Relaxed structures from a DFT study of Be on Si's site at the C core of the basal 90° Shockley partial in SiC (P63mc)

They can include metastable forms and reference structures, such as a clean host or a free molecule. Learned potentials proposed many of the starting structures, and made any amorphous part.

The defect in the dipole's cell (BeC448Si447), relaxed in r2SCAN:
896
Lattice="19.5527 -20.1928 -1.5565 17.7566 20.1928 1.5522 0 0 12.3107" pbc="T T T"
Si 8.917 -2.438 -0.154
C 8.888 -5.497 -0.059
C 17.58 -17.963 -0.012
Si 19.371 -17.34 -0.006
C 19.456 -15.447 -0.008
Si 15.94 -14.792 -0.01
Si 21.244 -14.822 -0.008
C 15.971 -12.902 -0.011
C 21.284 -12.92 -0.011
Si 14.206 -12.272 -0.011
Si 19.513 -12.286 -0.011
Si 24.854 -12.309 -0.018
C 14.204 -10.398 -0.013
C 19.521 -10.394 -0.011
C 24.866 -10.398 -0.013
Si 12.429 -9.787 -0.014
Si 17.743 -9.762 -0.011
Si 23.084 -9.754 -0.012
Si 28.433 -9.76 -0.015
C 12.41 -7.911 -0.02
C 17.72 -7.87 -0.012
C 23.076 -7.844 -0.01
C 28.442 -7.831 -0.009
Si 8.884 -7.354 -0.033
Si 14.17 -7.275 -0.016
Si 19.49 -7.238 -0.011
Si 24.858 -7.197 -0.009
Si 30.234 -7.205 -0.017
C 14.124 -5.394 -0.016
C 19.436 -5.349 -0.01
C 24.83 -5.285 -0.004
C 30.26 -5.287 -0.02
Si 10.651 -4.895 -0.017
Si 5.404 -4.817 -0.017
Si 15.871 -4.741 -0.013
Si 21.201 -4.704 -0.011
Si 32.081 -4.688 -0.011
Si 26.619 -4.617 0.031
C 10.634 -3.046 0.001
C 5.487 -2.929 -0.012
C 15.76 -2.849 -0.009
C 21.086 -2.809 -0.014
C 32.163 -2.782 -0.015
Si 3.785 -2.239 0.015
Si 13.971 -2.243 -0.008
Si 19.265 -2.194 -0.01
Si 24.642 -2.115 0.011
Si 30.375 -2.106 -0.028
C 13.757 -0.358 0.002
C 19.059 -0.31 -0.006
C 36.012 -0.302 -0.003
C 26.565 -2.683 0.091
C 4.056 -0.347 0.075
Si 5.933 0.242 0.134
Si 11.991 0.276 0.109
Si 27.171 0.539 0.37
Si 9.372 0.237 1.286
C 8.051 -3.041 1.388
Si 25.08 0.536 1.402
C 8.962 2.109 1.437
C 20.232 -17.979 1.536
C 22.121 -15.465 1.532
C 16.807 -15.43 1.528
Si 23.921 -14.85 1.526
Si 18.585 -14.806 1.529
C 13.327 -12.88 1.528
C 18.624 -12.91 1.528
C 23.955 -12.938 1.523
Si 16.857 -12.278 1.527
Si 22.179 -12.294 1.527
C 11.549 -10.407 1.526
C 16.859 -10.395 1.526
C 22.191 -10.393 1.527
C 27.54 -10.408 1.523
Si 9.773 -9.807 1.524
Si 15.084 -9.772 1.526
Si 20.409 -9.76 1.528
Si 25.761 -9.754 1.526
C 9.764 -7.941 1.513
C 15.061 -7.887 1.523
C 20.391 -7.86 1.528
C 25.762 -7.831 1.529
Si 11.53 -7.325 1.527
Si 16.823 -7.252 1.526
Si 22.167 -7.224 1.528
Si 27.549 -7.187 1.534
C 6.25 -5.461 1.521
C 11.508 -5.462 1.531
C 16.769 -5.366 1.526
C 22.119 -5.329 1.529
C 27.557 -5.267 1.546
Si 8.021 -4.889 1.47
Si 13.241 -4.781 1.528
Si 18.525 -4.722 1.527
Si 23.892 -4.675 1.532
Si 29.384 -4.655 1.533
C 2.886 -2.871 1.546
C 13.157 -2.888 1.536
C 18.408 -2.83 1.528
C 23.776 -2.78 1.534
C 29.455 -2.757 1.534
Si 6.356 -2.363 1.54
Si 11.388 -2.303 1.544
Si 16.603 -2.213 1.532
Si 21.939 -2.173 1.53
Si 33.117 -2.172 1.528
C 16.385 -0.328 1.546
C 21.695 -0.291 1.527
C 33.361 -0.279 1.502
Si 19.896 0.33 1.535
Si 35.162 0.338 1.526
Si 29.927 0.396 1.525
C 14.382 2.181 1.542
C 19.728 2.222 1.537
C 24.913 2.388 1.55
Si 10.752 2.768 1.521
Si 16.157 2.823 1.539
Si 21.471 2.866 1.537
Si 31.859 2.896 1.545
C 5.25 4.697 1.539
C 10.689 4.664 1.53
C 16.069 4.714 1.539
C 21.398 4.751 1.543
C 31.922 4.782 1.544
Si 7.059 5.308 1.512
Si 12.472 5.318 1.536
Si 17.839 5.356 1.54
Si 28.427 5.46 1.548
C 7.079 7.229 1.528
C 12.445 7.228 1.539
C 17.799 7.252 1.542
C 23.119 7.284 1.547
C 28.427 7.325 1.543
Si 10.655 7.854 1.536
Si 16.013 7.87 1.541
Si 21.342 7.887 1.544
Si 26.652 7.917 1.548
C 10.658 9.773 1.541
C 16.007 9.766 1.543
C 21.328 9.765 1.543
C 26.644 9.778 1.539
Si 14.229 10.403 1.543
Si 19.557 10.396 1.544
Si 24.868 10.383 1.541
C 14.251 12.31 1.547
C 19.57 12.287 1.546
C 24.866 12.252 1.537
Si 16.039 12.93 1.547
Si 21.345 12.897 1.544
C 21.386 14.78 1.546
Si 27.662 -2.092 1.607
C 11.138 -0.409 1.626
C 1.345 -0.316 1.554
Si 3.152 0.303 1.573
Si 14.564 0.289 1.568
C 3.354 2.194 1.555
C 30.084 2.29 1.559
Si 5.182 2.797 1.551
Si 26.664 2.993 1.601
C 26.666 4.848 1.573
Si 23.148 5.404 1.55
C 16.095 14.825 1.55
Si 17.89 15.45 1.552
C 18.004 17.347 1.558
Si 16.255 17.996 1.554
C 28.157 -0.238 1.737
C 6.737 -0.528 1.773
C 8.256 -0.535 2.508
Si 8.8 -2.36 2.925
Si 8.881 -7.343 3.049
C 8.876 -5.483 3.026
Si 24.684 -2.119 3.042
C 24.413 -0.236 2.999
C 30.821 -0.247 3.015
Si 22.557 0.361 3.045
Si 7.937 2.73 2.991
C 7.954 4.647 3.032
C 17.575 -17.962 3.068
Si 19.367 -17.339 3.072
C 19.453 -15.446 3.069
Si 15.95 -14.779 3.068
Si 21.242 -14.821 3.069
C 15.978 -12.895 3.068
C 21.283 -12.919 3.066
Si 14.209 -12.274 3.068
Si 19.512 -12.286 3.067
Si 24.856 -12.31 3.06
C 14.207 -10.401 3.066
C 19.52 -10.394 3.067
C 24.867 -10.398 3.064
Si 12.433 -9.793 3.065
Si 17.742 -9.764 3.066
Si 23.085 -9.755 3.066
Si 28.433 -9.759 3.065
C 12.418 -7.924 3.06
C 17.719 -7.871 3.065
C 23.077 -7.844 3.067
C 28.442 -7.83 3.074
Si 14.173 -7.279 3.062
Si 19.488 -7.239 3.066
Si 24.859 -7.198 3.068
Si 30.235 -7.205 3.076
C 14.131 -5.402 3.061
C 19.434 -5.35 3.067
C 24.832 -5.288 3.068
C 30.262 -5.288 3.084
Si 5.404 -4.821 3.072
Si 10.615 -4.832 3.054
Si 15.873 -4.742 3.067
Si 21.199 -4.706 3.067
Si 32.087 -4.696 3.075
Si 26.622 -4.62 3.075
C 5.487 -2.943 3.084
C 10.566 -2.939 3.062
C 15.767 -2.849 3.071
C 21.079 -2.814 3.066
C 32.183 -2.801 3.08
C 26.573 -2.687 3.078
Si 3.778 -2.248 3.088
Si 13.977 -2.242 3.082
Si 19.261 -2.197 3.068
Si 30.413 -2.11 3.071
C 13.702 -0.361 3.132
C 3.969 -0.35 3.117
C 19.046 -0.313 3.064
C 36.001 -0.3 3.077
Si 0.504 0.323 3.097
Si 17.246 0.313 3.075
Si 32.564 0.363 3.053
C 6.067 2.132 3.076
C 11.665 2.127 3.087
C 17.072 2.206 3.075
C 22.357 2.248 3.078
C 32.711 2.257 3.078
C 27.528 2.379 3.148
Si 2.488 2.832 3.097
Si 13.458 2.787 3.087
Si 18.827 2.844 3.074
Si 24.072 2.931 3.099
Si 34.486 2.873 3.078
Si 29.278 3.001 3.093
C 13.379 4.685 3.077
C 18.742 4.732 3.078
C 24.032 4.802 3.1
C 29.301 4.853 3.083
Si 9.761 5.283 3.067
Si 15.159 5.337 3.08
Si 20.501 5.374 3.081
Si 25.784 5.446 3.107
Si 31.071 5.439 3.082
C 9.759 7.21 3.075
C 15.123 7.241 3.08
C 20.464 7.263 3.082
C 25.771 7.313 3.091
Si 7.979 7.864 3.071
Si 13.334 7.862 3.081
Si 18.683 7.878 3.081
Si 23.994 7.904 3.086
Si 29.311 7.921 3.082
C 13.332 9.769 3.082
C 18.672 9.766 3.082
C 23.983 9.771 3.08
Si 11.553 10.42 3.081
Si 16.898 10.4 3.082
Si 22.21 10.389 3.082
C 11.568 12.345 3.085
C 16.918 12.298 3.085
C 22.214 12.269 3.082
Si 18.698 12.918 3.085
Si 23.987 12.864 3.077
Si 13.366 12.952 3.084
C 18.752 14.808 3.089
C 13.411 14.853 3.086
Si 20.536 15.427 3.088
Si 15.221 15.468 3.089
C 15.328 17.367 3.091
Si 18.909 17.98 3.098
Si 5.761 0.242 3.16
Si 11.829 0.23 3.211
Si 27.877 0.566 3.443
Si 8.331 0.215 4.32
C 8.051 -3.01 4.507
Si 29.971 0.542 4.473
C 8.794 2.082 4.512
C 20.231 -17.977 4.611
Si 22.037 -17.358 4.616
C 22.12 -15.463 4.607
C 16.805 -15.432 4.607
Si 18.584 -14.807 4.609
Si 23.92 -14.848 4.601
C 13.324 -12.887 4.607
C 18.623 -12.911 4.607
C 23.954 -12.938 4.6
Si 16.857 -12.278 4.607
Si 22.179 -12.294 4.604
C 11.55 -10.409 4.603
C 16.86 -10.395 4.606
C 22.191 -10.393 4.605
C 27.539 -10.409 4.601
Si 9.774 -9.808 4.6
Si 15.085 -9.771 4.604
Si 20.409 -9.759 4.605
Si 25.761 -9.753 4.604
C 9.766 -7.945 4.586
C 15.062 -7.887 4.603
C 20.393 -7.858 4.605
C 25.761 -7.829 4.608
Si 11.528 -7.321 4.59
Si 16.824 -7.252 4.604
Si 22.17 -7.221 4.606
Si 27.544 -7.178 4.613
C 6.254 -5.464 4.602
C 11.506 -5.457 4.583
C 16.771 -5.368 4.605
C 22.125 -5.324 4.606
C 27.535 -5.243 4.625
Si 8.017 -4.87 4.563
Si 13.247 -4.793 4.601
Si 18.526 -4.724 4.606
Si 23.904 -4.668 4.605
Si 29.339 -4.603 4.609
C 2.886 -2.865 4.627
C 13.18 -2.915 4.607
C 18.412 -2.832 4.607
C 23.81 -2.765 4.596
C 29.338 -2.629 4.606
Si 11.413 -2.361 4.632
Si 6.371 -2.3 4.619
Si 16.612 -2.213 4.611
Si 21.95 -2.171 4.599
Si 33.127 -2.173 4.61
C 1.358 -0.316 4.646
C 16.412 -0.328 4.614
C 21.697 -0.292 4.574
C 33.362 -0.28 4.608
Si 14.603 0.29 4.633
Si 19.896 0.329 4.593
Si 35.159 0.339 4.619
Si 25.12 0.388 4.598
C 3.367 2.189 4.64
C 14.402 2.183 4.615
C 19.723 2.222 4.611
C 24.96 2.286 4.631
C 30.142 2.393 4.622
Si 10.688 2.689 4.607
Si 5.202 2.784 4.636
Si 16.165 2.826 4.616
Si 21.464 2.866 4.614
Si 31.893 2.939 4.619
C 10.655 4.623 4.609
C 5.257 4.688 4.62
C 16.075 4.716 4.616
C 21.395 4.752 4.619
C 26.664 4.835 4.649
C 31.942 4.811 4.62
Si 7.065 5.297 4.595
Si 12.455 5.297 4.616
Si 17.842 5.358 4.618
Si 23.142 5.417 4.626
Si 28.427 5.449 4.631
C 7.081 7.224 4.607
C 12.436 7.218 4.616
C 17.801 7.253 4.619
C 23.116 7.292 4.624
C 28.427 7.318 4.623
Si 10.654 7.856 4.614
Si 16.015 7.871 4.619
Si 21.34 7.89 4.621
Si 26.652 7.915 4.627
C 10.658 9.775 4.618
C 16.007 9.767 4.62
C 21.327 9.767 4.62
C 26.644 9.776 4.617
Si 14.23 10.406 4.621
Si 19.556 10.396 4.621
Si 24.868 10.384 4.618
C 14.251 12.313 4.623
C 19.569 12.287 4.623
C 24.866 12.254 4.614
Si 16.039 12.931 4.624
Si 21.344 12.896 4.622
C 16.094 14.826 4.627
C 21.385 14.778 4.625
Si 17.89 15.452 4.629
C 18.002 17.35 4.635
Si 16.252 17.996 4.632
Si 27.38 -2.063 4.673
C 6.585 -0.403 4.702
Si 3.177 0.299 4.674
Si 26.67 2.974 4.675
C 11.019 -0.533 4.832
C 26.895 -0.231 4.798
C 9.483 -0.555 5.516
Si 8.979 -2.381 5.975
C 17.58 -17.963 6.144
Si 19.37 -17.34 6.15
C 19.456 -15.447 6.147
Si 15.94 -14.793 6.146
Si 21.244 -14.822 6.147
C 15.971 -12.902 6.145
C 21.284 -12.92 6.144
Si 14.207 -12.272 6.144
Si 19.513 -12.286 6.145
Si 24.855 -12.31 6.138
C 14.205 -10.398 6.143
C 19.521 -10.394 6.144
C 24.866 -10.398 6.142
Si 12.43 -9.788 6.142
Si 17.743 -9.762 6.144
Si 23.085 -9.755 6.144
Si 28.434 -9.76 6.14
C 12.412 -7.914 6.136
C 17.72 -7.87 6.143
C 23.076 -7.844 6.145
C 28.442 -7.83 6.147
Si 8.883 -7.353 6.122
Si 14.171 -7.278 6.142
Si 19.49 -7.239 6.144
Si 24.858 -7.197 6.147
Si 30.234 -7.205 6.139
C 8.889 -5.505 6.095
C 14.129 -5.402 6.144
C 19.437 -5.349 6.144
C 30.26 -5.287 6.135
Si 10.644 -4.88 6.137
Si 5.404 -4.814 6.138
Si 15.874 -4.744 6.145
Si 21.202 -4.705 6.144
Si 32.081 -4.688 6.145
C 5.484 -2.927 6.143
C 15.776 -2.855 6.149
C 21.088 -2.81 6.14
C 32.163 -2.782 6.14
Si 19.268 -2.196 6.144
Si 30.375 -2.106 6.127
C 19.067 -0.311 6.143
C 24.235 -0.26 6.101
C 30.643 -0.214 6.08
Si 22.491 0.351 6.126
Si 32.497 0.373 6.126
C 11.693 2.124 6.137
C 22.347 2.247 6.149
Si 7.96 2.721 6.105
C 7.96 4.645 6.13
Si 9.763 5.285 6.147
Si 7.979 7.864 6.149
C 24.829 -5.285 6.151
Si 26.619 -4.617 6.186
C 10.654 -3.054 6.152
C 26.564 -2.683 6.246
Si 3.785 -2.238 6.172
Si 13.991 -2.247 6.153
Si 24.642 -2.115 6.166
C 13.796 -0.363 6.169
C 4.052 -0.346 6.235
C 36.011 -0.302 6.152
Si 11.994 0.225 6.231
Si 0.498 0.324 6.171
Si 17.256 0.313 6.154
C 6.1 2.14 6.192
C 17.074 2.206 6.154
C 32.699 2.259 6.156
C 27.516 2.355 6.227
Si 13.47 2.793 6.151
Si 18.828 2.842 6.154
Si 24.066 2.935 6.153
Si 29.269 2.949 6.176
Si 34.482 2.87 6.16
C 13.385 4.69 6.152
C 18.744 4.731 6.156
C 24.029 4.804 6.158
C 29.295 4.822 6.169
Si 15.162 5.339 6.155
Si 20.502 5.373 6.159
Si 25.783 5.443 6.181
Si 31.064 5.427 6.16
C 9.759 7.214 6.151
C 15.125 7.242 6.156
C 20.464 7.263 6.16
C 25.77 7.311 6.167
Si 13.335 7.861 6.155
Si 18.684 7.879 6.159
Si 23.994 7.903 6.163
Si 29.311 7.921 6.16
C 13.334 9.767 6.157
C 18.672 9.766 6.16
C 23.983 9.77 6.158
Si 11.556 10.415 6.159
Si 16.898 10.4 6.16
Si 22.21 10.389 6.159
C 11.574 12.333 6.163
C 16.917 12.299 6.163
C 22.216 12.269 6.16
Si 13.369 12.949 6.164
Si 18.698 12.919 6.163
Si 23.989 12.864 6.156
C 13.417 14.849 6.168
C 18.751 14.809 6.166
Si 20.535 15.43 6.167
Si 15.224 15.467 6.168
C 15.334 17.366 6.171
Si 18.909 17.981 6.179
Si 5.93 0.246 6.29
Si 27.171 0.539 6.526
Si 9.457 0.204 7.382
C 8.064 -3.029 7.517
Si 8.025 -4.878 7.612
Si 25.079 0.536 7.558
C 8.975 2.093 7.578
C 20.232 -17.979 7.692
C 22.12 -15.465 7.688
C 16.807 -15.43 7.684
Si 23.921 -14.851 7.681
Si 18.585 -14.806 7.684
C 13.327 -12.88 7.684
C 18.624 -12.91 7.683
C 23.954 -12.939 7.679
Si 16.857 -12.278 7.683
Si 22.179 -12.294 7.682
C 11.55 -10.408 7.682
C 16.86 -10.395 7.682
C 22.191 -10.393 7.683
C 27.54 -10.408 7.679
Si 9.773 -9.807 7.679
Si 15.085 -9.772 7.682
Si 20.409 -9.76 7.683
Si 25.761 -9.754 7.681
C 9.765 -7.942 7.668
C 15.062 -7.889 7.68
C 20.391 -7.86 7.683
C 25.762 -7.831 7.685
Si 11.53 -7.323 7.68
Si 16.825 -7.253 7.682
Si 22.167 -7.224 7.684
Si 27.549 -7.187 7.69
C 6.254 -5.457 7.674
C 11.509 -5.463 7.683
C 16.773 -5.37 7.683
C 22.119 -5.33 7.685
C 27.557 -5.267 7.702
Si 13.241 -4.775 7.681
Si 18.528 -4.724 7.684
Si 23.892 -4.675 7.688
Si 29.384 -4.655 7.688
C 2.885 -2.871 7.701
C 13.168 -2.892 7.689
C 18.417 -2.832 7.684
C 23.776 -2.78 7.689
C 29.455 -2.757 7.689
Si 6.368 -2.359 7.685
Si 11.411 -2.26 7.676
Si 16.615 -2.213 7.691
Si 21.939 -2.174 7.685
Si 33.117 -2.172 7.684
C 11.181 -0.411 7.747
C 1.344 -0.316 7.711
C 16.421 -0.329 7.693
C 21.695 -0.292 7.682
C 33.361 -0.279 7.657
Si 3.15 0.304 7.729
Si 14.601 0.281 7.727
Si 19.896 0.329 7.691
Si 35.161 0.338 7.682
Si 29.927 0.396 7.68
C 3.353 2.195 7.712
C 14.393 2.18 7.695
C 19.727 2.222 7.693
C 30.084 2.29 7.714
C 24.912 2.387 7.705
Si 5.183 2.797 7.706
Si 10.771 2.754 7.688
Si 16.156 2.823 7.694
Si 21.47 2.866 7.692
Si 31.859 2.896 7.7
C 5.25 4.697 7.696
C 10.689 4.666 7.68
C 16.072 4.716 7.693
C 21.398 4.751 7.699
C 26.666 4.848 7.729
C 31.922 4.782 7.699
Si 7.06 5.304 7.669
Si 12.472 5.316 7.693
Si 17.84 5.356 7.695
Si 23.148 5.404 7.705
Si 28.427 5.46 7.704
C 7.079 7.228 7.685
C 12.445 7.23 7.694
C 17.8 7.253 7.697
C 23.119 7.283 7.702
C 28.427 7.324 7.698
Si 10.656 7.854 7.692
Si 16.014 7.871 7.697
Si 21.342 7.887 7.699
Si 26.651 7.916 7.704
C 10.658 9.774 7.697
C 16.007 9.767 7.698
C 21.329 9.765 7.698
C 26.644 9.777 7.694
Si 14.229 10.403 7.699
Si 19.557 10.396 7.699
Si 24.867 10.383 7.696
C 14.251 12.31 7.702
C 19.571 12.287 7.701
C 24.865 12.25 7.692
Si 16.039 12.93 7.703
Si 21.345 12.898 7.699
C 16.095 14.825 7.706
C 21.386 14.78 7.701
Si 17.889 15.45 7.707
C 18.003 17.347 7.714
Si 16.255 17.996 7.71
Si 27.661 -2.092 7.762
Si 26.663 2.992 7.757
C 6.749 -0.525 7.924
C 28.157 -0.238 7.892
C 8.288 -0.53 8.631
Be 12.113 0.365 8.97
Si 8.8 -2.36 9.053
Si 7.95 2.709 9.129
C 17.575 -17.962 9.223
Si 19.367 -17.339 9.228
C 19.453 -15.446 9.225
Si 15.95 -14.779 9.224
Si 21.242 -14.821 9.224
C 15.978 -12.894 9.223
C 21.283 -12.919 9.222
Si 14.209 -12.274 9.224
Si 19.511 -12.286 9.223
Si 24.857 -12.312 9.215
C 14.207 -10.401 9.222
C 19.52 -10.394 9.222
C 24.868 -10.399 9.22
Si 12.433 -9.792 9.22
Si 17.742 -9.764 9.222
Si 23.085 -9.755 9.221
Si 28.434 -9.76 9.22
C 12.418 -7.923 9.215
C 17.719 -7.871 9.222
C 23.077 -7.844 9.223
C 28.442 -7.83 9.229
Si 8.881 -7.342 9.201
Si 14.173 -7.276 9.217
Si 19.489 -7.239 9.222
Si 24.859 -7.199 9.223
Si 30.235 -7.205 9.231
C 8.875 -5.48 9.175
C 14.132 -5.398 9.217
C 19.434 -5.351 9.224
C 24.832 -5.288 9.224
C 30.262 -5.288 9.24
Si 5.405 -4.821 9.222
Si 10.614 -4.833 9.195
Si 15.876 -4.74 9.221
Si 21.199 -4.706 9.223
Si 32.087 -4.696 9.231
Si 26.622 -4.62 9.231
C 5.49 -2.943 9.231
C 10.559 -2.935 9.186
C 15.773 -2.855 9.227
C 21.081 -2.815 9.223
C 32.183 -2.801 9.235
C 26.572 -2.687 9.233
Si 3.78 -2.249 9.24
Si 13.988 -2.211 9.217
Si 19.264 -2.197 9.226
Si 24.683 -2.119 9.198
Si 30.413 -2.11 9.226
C 19.051 -0.314 9.224
C 36.001 -0.3 9.233
C 24.412 -0.236 9.155
C 30.82 -0.247 9.171
Si 17.249 0.311 9.235
Si 22.555 0.361 9.202
Si 32.564 0.362 9.209
C 6.07 2.127 9.229
C 11.68 2.124 9.223
C 17.073 2.206 9.231
C 22.356 2.248 9.234
C 32.711 2.257 9.233
Si 13.441 2.774 9.238
Si 18.826 2.844 9.23
Si 34.486 2.873 9.234
Si 29.278 3.001 9.249
C 7.959 4.634 9.189
C 13.386 4.688 9.23
C 18.743 4.732 9.233
C 29.301 4.853 9.238
Si 9.766 5.277 9.218
Si 15.159 5.337 9.233
Si 20.501 5.374 9.236
Si 31.071 5.439 9.238
C 9.759 7.208 9.23
C 15.125 7.243 9.235
C 20.464 7.263 9.237
C 25.771 7.312 9.246
Si 7.981 7.862 9.226
Si 13.335 7.861 9.235
Si 18.684 7.879 9.236
Si 23.994 7.904 9.241
Si 29.311 7.921 9.238
C 13.332 9.769 9.238
C 18.672 9.766 9.237
C 23.983 9.77 9.236
Si 11.554 10.42 9.237
Si 16.898 10.4 9.238
Si 22.21 10.39 9.237
C 11.568 12.345 9.241
C 16.918 12.298 9.24
C 22.216 12.27 9.237
Si 18.698 12.918 9.241
Si 23.988 12.867 9.23
Si 13.366 12.952 9.24
C 18.751 14.808 9.244
C 13.411 14.853 9.242
Si 20.536 15.427 9.243
Si 15.221 15.468 9.244
C 15.328 17.367 9.246
C 3.974 -0.351 9.272
C 13.766 -0.366 9.252
Si 5.765 0.24 9.304
Si 0.503 0.323 9.253
C 27.528 2.379 9.303
Si 2.487 2.832 9.253
Si 24.072 2.93 9.255
C 24.032 4.802 9.255
Si 25.784 5.446 9.262
Si 18.908 17.98 9.254
Si 27.876 0.566 9.598
Si 8.329 0.211 10.438
C 8.05 -3.01 10.649
Si 29.971 0.542 10.628
C 9.765 -7.941 10.74
Si 11.529 -7.32 10.743
C 11.505 -5.451 10.733
Si 8.016 -4.875 10.71
Si 13.245 -4.783 10.749
Si 11.384 -2.384 10.728
C 21.696 -0.292 10.733
C 8.803 2.055 10.672
Si 10.715 2.664 10.711
Si 7.067 5.291 10.746
C 20.231 -17.977 10.765
Si 22.037 -17.358 10.77
C 22.12 -15.463 10.762
C 16.805 -15.432 10.763
Si 18.584 -14.807 10.764
Si 23.92 -14.849 10.755
C 13.323 -12.886 10.763
C 18.623 -12.911 10.762
C 23.954 -12.938 10.754
Si 16.857 -12.278 10.763
Si 22.179 -12.294 10.759
C 11.55 -10.407 10.759
C 16.859 -10.394 10.762
C 22.191 -10.393 10.76
C 27.539 -10.41 10.755
Si 9.774 -9.807 10.754
Si 15.084 -9.77 10.76
Si 20.41 -9.759 10.761
Si 25.761 -9.753 10.759
C 15.061 -7.886 10.758
C 20.393 -7.858 10.761
C 25.761 -7.829 10.763
Si 16.824 -7.252 10.76
Si 22.17 -7.221 10.761
Si 27.544 -7.178 10.768
C 6.254 -5.464 10.756
C 16.77 -5.368 10.762
C 22.126 -5.324 10.762
C 27.535 -5.243 10.781
Si 18.525 -4.723 10.762
Si 23.903 -4.668 10.761
Si 29.339 -4.603 10.765
C 2.889 -2.866 10.781
C 13.157 -2.889 10.752
C 18.41 -2.831 10.765
C 23.81 -2.765 10.753
C 29.338 -2.629 10.761
Si 6.364 -2.306 10.766
Si 16.608 -2.209 10.763
Si 21.95 -2.171 10.756
Si 33.127 -2.173 10.766
Si 27.38 -2.063 10.828
C 1.36 -0.317 10.8
C 16.409 -0.326 10.778
C 33.361 -0.28 10.764
Si 3.179 0.299 10.828
Si 14.584 0.291 10.752
Si 19.894 0.329 10.753
Si 35.159 0.339 10.775
Si 25.12 0.388 10.754
C 3.369 2.188 10.795
C 14.401 2.186 10.771
C 19.722 2.222 10.768
C 24.96 2.286 10.786
C 30.142 2.393 10.777
Si 5.203 2.781 10.789
Si 16.161 2.825 10.769
Si 21.463 2.866 10.77
Si 31.892 2.939 10.774
Si 26.67 2.974 10.83
C 10.657 4.613 10.763
C 5.258 4.686 10.775
C 16.075 4.716 10.771
C 21.395 4.752 10.775
C 26.664 4.835 10.804
C 31.942 4.811 10.775
Si 12.454 5.293 10.762
Si 17.841 5.357 10.772
Si 23.141 5.417 10.782
Si 28.427 5.449 10.787
C 7.082 7.22 10.761
C 12.437 7.216 10.771
C 17.801 7.253 10.775
C 23.115 7.292 10.779
C 28.427 7.318 10.779
Si 10.654 7.854 10.769
Si 16.015 7.871 10.773
Si 21.339 7.89 10.777
Si 26.652 7.915 10.782
C 10.658 9.774 10.774
C 16.007 9.767 10.776
C 21.327 9.768 10.776
C 26.644 9.776 10.772
Si 14.23 10.405 10.776
Si 19.556 10.396 10.777
Si 24.868 10.384 10.773
C 14.251 12.313 10.779
C 19.57 12.287 10.779
C 24.866 12.255 10.769
Si 16.039 12.931 10.779
Si 21.344 12.896 10.777
C 16.094 14.826 10.782
C 21.386 14.778 10.78
Si 17.89 15.451 10.784
C 18.002 17.35 10.791
Si 16.251 17.996 10.788
C 6.597 -0.411 10.852
C 26.895 -0.231 10.953
C 10.797 -0.694 11.35
C 9.422 -0.584 11.807
C 30.643 -0.214 12.235
C 24.235 -0.26 12.257
Si 0.499 0.324 12.326
Si 17.242 0.314 12.311
Si 22.491 0.352 12.282
Si 32.497 0.373 12.281
C 6.101 2.137 12.346
C 11.682 2.132 12.291
C 17.071 2.207 12.313
C 22.348 2.247 12.304
C 32.699 2.259 12.312
Si 7.956 2.72 12.254
Si 13.477 2.798 12.296
Si 18.826 2.842 12.31
Si 24.067 2.935 12.308
Si 29.269 2.949 12.331
Si 34.482 2.87 12.315
C 7.961 4.64 12.284
C 13.381 4.689 12.307
C 18.743 4.73 12.312
C 24.029 4.804 12.313
C 29.295 4.822 12.324
Si 9.764 5.279 12.294
Si 15.162 5.339 12.307
Si 20.502 5.373 12.314
Si 25.783 5.444 12.336
Si 31.064 5.428 12.316
C 9.76 7.209 12.306
C 15.124 7.241 12.311
C 20.464 7.263 12.315
C 25.77 7.311 12.323
Si 7.98 7.862 12.302
Si 13.334 7.86 12.309
Si 18.683 7.878 12.314
Si 23.994 7.903 12.318
Si 29.311 7.922 12.315
C 13.334 9.766 12.313
C 18.672 9.766 12.315
C 23.984 9.771 12.313
Si 11.556 10.415 12.314
Si 16.898 10.4 12.315
Si 22.21 10.389 12.314
C 11.574 12.333 12.318
C 16.918 12.299 12.318
C 22.216 12.269 12.315
Si 13.369 12.949 12.32
Si 18.698 12.918 12.318
Si 23.989 12.863 12.31
C 13.417 14.849 12.324
C 18.752 14.809 12.322
Si 20.536 15.429 12.321
Si 15.224 15.467 12.323
C 15.334 17.365 12.327
Si 18.911 17.98 12.333
C 27.516 2.356 12.382
